First-principles data

PBEsol run on Al3P2As in Imm2, #44, -1% uniaxial strain along [001] finished: static permittivity = 11